Computed values

Cu (111), bare, HfCl4 adsorbed on a full inhibitor layer of phenylphosphonic acid (bound by PhPO3H2 → PC6H6O3* + ½ H2; 4.7 per nm²), less one molecule per cell,, lateral cell area: 1.48 nm² by r2SCAN+rVV10 (remark: it binds more strongly between the inhibitors) -> minimum interatomic distance between Hf of the adsorbed molecule and C of the inhibitor layer 3.13 Å, precursor Hf height relative to the top of the undisturbed layer (highest heavy atom) 1.1 Å, net Bader charge on the adsorbed molecule -0.03 e